Simulation summary

| Formula | Symmetry | Method | Calculated band gap [eV] |
|---|---|---|---|
| Pb7ZnZr8O24 | P1, No. 1 | B3LYP | 4.56 |